Computed values

With r²SCAN, we obtain for Cu (fcc) sigma-9 (114)[11̄0] symmetric tilt boundary containing Ta (on the Cu site under the strongest compression, 1 solute/1.08 nm²) (remark: this method missed its lab check) a segregation energy relative to a substitutional site in bulk Cu (negative = favorable segregation) of 0.10 eV.